DFT results

[RPBE ΔSCF on r²SCAN+rVV10 geometries] clean RuAl(110), surface Ru atom (bonded to 6 Al and 4 Ru, and to Si and Cl of the adsorbate; 0.2 Å above the adsorbate-free surface's top heavy atom) beside reacted SiMe3Cl (split into C2H6Si (on Ru), CH3 (on Ru) and Cl (on Al and Ru)), coverage 1.00 per nm² (remark: its lab check passed, but had no case like this; its calibration, in a metal, may not carry over; other products may be lower): binding energy of the Ru 3d5/2 photoemission line (zero at the Fermi level, calibrated using one measured line) = 278.98 eV
[r²SCAN ΔSCF on r²SCAN+rVV10 geometries] clean Ru(0001), surface Ru atom (bonded to 9 Ru, and to Mo of the adsorbate; 0.1 Å above the adsorbate-free surface's top heavy atom; one of 2 alike) beside the adsorbed product of the step MoCl3* → MoCl2* + Cl* (earlier: MoCl5 dissociates at its bond to Cl, then the fragment gives Cl to the face), coverage 0.99 per nm² (remark: its lab check passed, but had no case like this; the product may have lower forms): binding energy of the Ru 3d5/2 photoemission line (zero at the Fermi level, calibrated using one measured line) = 279.89 eV, Ru 3d5/2 relative binding energy (substrate line set to zero) = -0.10 eV, Ru 3d5/2 core-level shift excluding final-state screening, relative to the same line of the substrate = -0.21 eV, final-state component of the Ru 3d5/2 CLS (referenced to the substrate line) = 0.11 eV